Simulation summary

At the r2SCAN+rVV10 level, MoF6 adsorbed on 4H-SiC(0001), with one OH on each top Si atom (coverage 1.02 per nm², intact) (remark: the gap nearly closes, so it's sensitive to the cell and method; an idealized termination) shows a distortion energy of the surface on adsorption of 0.02 eV, a molecular deformation energy on adsorption of 0.01 eV, an interaction energy between the distorted adsorbate and distorted surface of -0.37 eV and a nonlocal dispersion component of E$_{ads}$ of -0.21 eV.
According to r2SCAN+rVV10, HfF$_{4}$ adsorbate on non-crystalline SiO$_{2}$ with an areal density of 4.1 Si-CH$_{3}$ groups per nm² (coverage 0.69 per nm², intact) (remark: one small patch, and a learned potential made the glass) has a distortion energy of the surface on adsorption of 0.27 eV, a molecular deformation energy on adsorption of 0.75 eV, an interaction energy between the distorted adsorbate and distorted surface of -2.03 eV, a nonlocal dispersion component of E$_{ads}$ of -0.31 eV, a ZPE change on adsorption of 0.02 eV and a maximum adsorbate vibrational wavenumber (harmonic approximation) of 657 cm⁻¹.